According to MACE-MPA-0 (machine-learned potential), ordered In0.8Al0.2Sb0.8As0.2 (R3m) has a lowest optical phonon frequency at Γ (imaginary shown as negative) of 26.39 cm-1.

According to r²SCAN, EuNiGa6 (P4/mmm) has a lowest optical phonon frequency at Γ (imaginary shown as negative) of 63.60 cm-1.